DFT results

1. ZrCo2Si2 (I4/mmm): GGA-PBEsol mean density of states in a window of roughly ±0.2 eV centred on EF 0.493 states/eV per atom
2. GaCu3Ni3Ta (Pmmm): AM05 mean density of states in a window of roughly ±0.2 eV centred on EF 0.947 states/eV per atom
3. IrNb3 (Pm-3n), (001) in-plane biaxial strain of +2.4%: GGA-PBEsol (remark: doubtful: the k-mesh, or the interpolation on it, may be too coarse) mean density of states in a window of roughly ±0.2 eV centred on EF 0.681 states/eV per atom
4. L12 InPt3: DFT-LDA mean density of states in a window of roughly ±0.2 eV centred on EF 0.727 states/eV per atom, average vF 4.031 10⁵ m/s, G_Hill 79.13 GPa, aggregate Young's modulus Y (VRH) 214.4 GPa, elastic stiffness constant C11 318.9 GPa, elastic stiffness constant C12 208.5 GPa